[DFT-r2SCAN] Cu2InF8 in I422: formation energy = -2.03 eV per atom